Task: estimate the r²SCAN result for AgF8Li2Si (No. 65).
Answer: effective mass of electrons 16.00 m₀

Task: estimate the r²SCAN result for ScHfZnAl (P4mm).
Answer: average interband dielectric loss factor ε″ over the 800–2500 nm band 30

Q: What does r²SCAN+rVV10 give for MgInBi$_2$ (P4/mmm)?
A: The minimum magnesium–bismuth bond distance d$_{min}$ is 3.21 angstrom and the shortest In–In distance is 3.49 angstrom.

Task: estimate the r²SCAN result for NaPdHg (Imma).
Answer: intraband plasma frequency 5.20 eV, v$_F$,rms 9.17 ×10⁵ m/s, λ × ρ$_0$ 17.1 ×10⁻¹⁶ Ω m², lowest plasma frequency ω$_p$ 4.69 eV, Drude plasma energy (maximum over directions) 5.48 eV and resistivity–mean free path product along the best axis 15.9 ×10⁻¹⁶ Ω m²

Q: What does r²SCAN+U+rVV10 give for BaSn$_2$VCl$_8$ (P$\bar{1}$)?
A: The atomic volume is 26.3 Å³ per atom.

Task: estimate the r²SCAN result for SrAg$_2$Sn$_2$ (I4/mmm).
Answer: Ag 4d PDOS per atom integrated over occupied states 9.8, band center ε_4d − E$_F$ of occupied Ag states -5.05 eV, Sn 5s PDOS per atom integrated over occupied states 1.6, band center ε_5s − E$_F$ of occupied Sn states -7.09 eV, Sn 5p PDOS per atom integrated over occupied states 3.0 and band center ε_5p − E$_F$ of occupied Sn states -2.78 eV

Task: estimate the r²SCAN result for Am$_2$Ti$_2$O$_7$ (Cmc2$_1$).
Answer: formation energy from the elements -3.36 eV/atom

Task: estimate the r²SCAN result for TiNbP (Pnma).
Answer: formation energy from the elements -1.10 eV/atom

Q: What does r²SCAN give for Sr2RhPd3Ga4 (P-4m2)?
A: The R at λ = 450 nm is 55 %, the R at λ = 550 nm is 67 %, the R at λ = 633 nm is 68 % and the R at λ = 650 nm is 68 %.

Task: estimate the r²SCAN+rVV10 result for Sn$_6$SbSe$_3$S$_2$ (C2/m).
Answer: Sn 5s PDOS per atom integrated over occupied states 1.8, band center ε_5s − E$_F$ of occupied Sn states -6.17 eV, Sn 5p PDOS per atom integrated over occupied states 1.8, Sb 5s PDOS per atom integrated over occupied states 1.6, band center ε_5s − E$_F$ of occupied Sb states -9.42 eV and Sb 5p PDOS per atom integrated over occupied states 3.5

Q: What does HSE give for CaMgTaN$_3$ (P2$_1$/m)?
A: The calculated minimum direct energy gap is 2.00 eV, the calculated E$_g$ (with SOC) is 1.90 eV and the calculated SOC-corrected minimum direct gap is 1.99 eV.

Task: estimate the r²SCAN result for CeYBiO$_2$ (I4mm).
Answer: intraband plasma frequency 3.82 eV, v$_F$,rms 4.62 ×10⁵ m/s, λ × ρ$_0$ 22.8 ×10⁻¹⁶ Ω m², lowest plasma frequency ω$_p$ 0.41 eV, Drude plasma energy (maximum over directions) 4.66 eV and resistivity–mean free path product along the best axis 15.3 ×10⁻¹⁶ Ω m²